{"formula": "ZnAg2ScF7", "sg": "Imm2", "case": "Cu_Zn center, 1/4 substitution", "xc": "PBEsol", "substitution energy [eV]": 2.49}
{"formula": "PtSn2TaSe8", "sg": "P3m1", "case": "P_Se center (site 5 of 8), 1/32 substitution", "xc": "mBEEF", "remark": "doubtful: it includes the strain energy of another functional's geometry", "substitution energy [eV]": 0.95}
{"formula": "Pt9Y2Sb", "sg": "P4/mmm", "case": "Lu_Y center, 1/4 substitution", "xc": "TM", "remark": "doubtful: it includes the strain energy of another functional's geometry", "substitution energy [eV]": -0.23}
{"formula": "CuAuTeSe3", "sg": "P2_1/m", "case": "Bi_Te center, 1/8 substitution", "xc": "PET-MAD-S 1.6 (machine-learned potential)", "substitution energy [eV]": 0.77}
{"formula": "La3SnO2", "sg": "I4/mmm", "case": "H substituting for O, 1 in 10", "xc": "HSE06", "substitution energy [eV]": 5.34}
{"formula": "WNb3SeTe7", "sg": "Cm", "case": "Sb_Se center, 1/4 substitution", "xc": "rVV10", "remark": "doubtful: the cells may differ in a second way, such as a distortion that only some of them made, so their differences needn't come from the stated change", "substitution energy [eV]": 1.21}
{"formula": "Tl5Te2Br", "sg": "I4/mcm", "case": "S_Br center, 1/4 substitution", "xc": "PET-OMat-S (machine-learned potential)", "substitution energy [eV]": 1.46}
{"formula": "Ag3PS4", "sg": "Pmn2_1", "case": "Ge_Ag center (site 1 of 2), 1/12 substitution", "xc": "PBEsol", "substitution energy [eV]": 0.95}
{"formula": "In4Al4P3As5", "sg": "Cm", "case": "Mg substituting for In (site 2 of 4), 1 in 8", "xc": "r2SCAN", "substitution energy [eV]": 0.10}
{"formula": "ordered GeS0.125Se0.625Te0.25", "sg": "Pm", "case": "Bi_Te center (site 2 of 2), 1/4 substitution", "xc": "SevenNet-0 (machine-learned potential)", "remark": "doubtful: it includes the strain energy of another functional's geometry", "substitution energy [eV]": 0.86}
{"formula": "ordered BiOCl0.5Br0.5", "sg": "P4mm", "case": "Pb_Bi center (site 2 of 2), 1/8 substitution", "xc": "LDA", "substitution energy [eV]": 1.32}
{"formula": "ZrTi3V8", "sg": "P3m1", "case": "Hf substituting for V (site 1 of 4), 1 in 24", "xc": "r2SCAN", "substitution energy [eV]": 0.79}
{"formula": "GaIn6P4As3", "sg": "Cm", "case": "S_As center (next to 4 In), 1/9 substitution", "xc": "LDA", "remark": "doubtful: it includes the strain energy of another functional's geometry", "substitution energy [eV]": -0.28}
{"formula": "ordered GeS0.375Se0.5Te0.125", "sg": "Cm", "case": "Br_Se center (site 2 of 4), 1/12 substitution", "xc": "HSE06", "remark": "doubtful: it includes the strain energy of another functional's geometry", "substitution energy [eV]": 0.82}
{"formula": "Al3Ga3PSb5", "sg": "Pmm2", "case": "Sn_Sb center (site 4 of 5), 1/10 substitution", "xc": "MACE-MPA-0 (machine-learned potential)", "substitution energy [eV]": 0.68}
{"formula": "L12 Pd3Sn", "sg": "Pm-3m", "case": "Sc substituting for Pd, 1 in 24", "xc": "HSE06", "remark": "doubtful: it includes the strain energy of another functional's geometry", "substitution energy [eV]": -1.05}
{"formula": "SnKH", "sg": "P-1", "case": "In_Sn center, 1/12 substitution", "xc": "r2SCAN", "substitution energy [eV]": 0.49}
{"formula": "Sc2S3", "sg": "Fddd", "case": "Nb_Sc center (site 1 of 2), 1/16 substitution", "xc": "SevenNet-l3i5 (machine-learned potential)", "substitution energy [eV]": 2.61}
{"formula": "Cd2RuC6N6", "sg": "P-31m", "case": "Se_N center, 1/18 substitution", "xc": "HSE06", "substitution energy [eV]": 3.32}
{"formula": "CuCoTi2", "sg": "P4mm", "case": "Nb_Ti center (next to 2 Co, 4 Cu and 8 Ti), 1/16 substitution", "xc": "PBEsol", "substitution energy [eV]": 0.25}
{"formula": "CrB-type NbB", "sg": "Cmcm", "case": "Ga_B center, 1/14 substitution", "xc": "r2SCAN+SOC", "remark": "doubtful: it includes the strain energy of another functional's geometry", "substitution energy [eV]": 2.38}
{"formula": "AlB2-type TiB2", "sg": "P6/mmm", "case": "Cd substituting for Ti, 1 in 8", "xc": "HSE06", "substitution energy [eV]": 7.22}
{"formula": "Pt3CaB", "sg": "P-6m2", "case": "C_B center, 1/6 substitution", "xc": "HSE06", "substitution energy [eV]": 3.16}
{"formula": "Pb7S5Se2", "sg": "C2/m", "case": "Bi substituting for Pb (site 1 of 4), 1 in 21", "xc": "SG4", "remark": "doubtful: it includes the strain energy of another functional's geometry", "substitution energy [eV]": 0.76}
{"formula": "Ru", "sg": "Fm-3m", "case": "Cu_Ru center, 1/27 substitution", "xc": "r2SCAN+rVV10", "substitution energy [eV]": 0.45}
{"formula": "WTi2SiC4", "sg": "P3m1", "case": "Ta substituting for W, 1 in 4", "xc": "r2SCAN", "substitution energy [eV]": -1.46}
{"formula": "In5Rh", "sg": "I4/mcm", "case": "Sn_In center (10-fold site), 1/20 substitution", "xc": "PET-OMat-S (machine-learned potential)", "substitution energy [eV]": 0.15}
{"formula": "Ta2ZrSi2", "sg": "P4/mbm", "case": "W_Zr center, 1/6 substitution", "xc": "PBEsol", "substitution energy [eV]": 1.53}
{"formula": "SnGe11", "sg": "Cm", "case": "In substituting for Sn, 1 in 4", "xc": "PBEsol", "substitution energy [eV]": 0.40}
{"formula": "rocksalt InAs", "case": "Au_In center, 1/27 substitution", "xc": "PET-OMat-S (machine-learned potential)", "substitution energy [eV]": 0.15}
{"formula": "NiPdSr2As4", "sg": "Pm", "case": "Pt_Pd center, 1/4 substitution", "xc": "r2SCAN", "substitution energy [eV]": -0.14}
{"formula": "Mo2Cu3O9", "sg": "P-1", "case": "Br_O center (site 3 of 9), 1/18 substitution", "xc": "vdW-DF-cx", "remark": "doubtful: it includes the strain energy of another functional's geometry", "substitution energy [eV]": 1.70}